r2SCAN run on MgZnO2 (Pmc21) with Sb replacing 12.5% of the Mg atoms, i.e. 2.6×10²¹ Sb atoms per cm³, long-range-ordered alloy, q = 0 dopant with periodic images, r2SCAN lattice of the undoped host, site point group m, no SOC (remark: not checked against measurements; the host is distorted throughout the cell; another form is close in energy, and other methods may prefer it) finished: calculated mean energy of the second-lowest majority-spin impurity band in the gap above the valence band edge = 2.97 eV, calculated E − EV at the bottom of the second-lowest majority-spin in-gap impurity band = 2.89 eV, calculated upper edge of the second-lowest majority-spin in-gap impurity band relative to the VBM = 3.05 eV, filled fraction of the second-lowest in-gap impurity band (majority spin) = 100 %, fraction of the second-lowest majority-spin impurity band in the gap localized on Sb = 50 %, contribution of the neighbors of Sb to the second-lowest majority-spin impurity band in the gap = 29 %
r2SCAN run on amorphous ternary oxide containing gallium and zinc in a mole ratio of 1 to 1, O atom (bonded to 2 Ga and 2 Zn; 3.98 Å from the defect) at an O vacancy with one H 2.8 Å away (charge -1; as H on metal; the missing O was bonded to 2 Ga and 1 Zn; the metals nearest to the vacant site are Ga at 1.5 Å, Zn at 1.9 Å, Ga at 2.1 Å, Zn at 3.3 Å and Ga at 3.4 Å) (remark: such values missed their lab check; a learned potential made the glass; metals trap two of the electrons) finished: ¹⁷O QCC (C_Q) = 2.96 MHz, electric-field-gradient (EFG) asymmetry η = 0.63
r2SCAN+rVV10 on rev-vdW-DF2 geometries run on clean iridium (111) surface, ordered monolayer of the sulfonic acid C6H6O3S (R-SO3H → RSO3* + ½ H2, R = phenyl), surface density 5.24 molecules per nm², 2 in each cell (remark: not checked against measurements) finished: work function of the surface without the monolayer = 5.64 eV
HSE06 ΔSCF on r2SCAN+rVV10 geometries run on In2O3(111) (bixbyite, clean surface), surface In atom (bonded to 5 O, and to N of the adsorbate; 1.2 Å below the adsorbate-free surface's top heavy atom) beside intact adsorbed pyridine, adsorbed at an areal density of 0.56/nm² (remark: its calibration, in a metal, may not carry over) finished: EB(In 3d5/2) (adsorbate-free surface E_vac = 0, calibrated to one experimental line) = 449.61 eV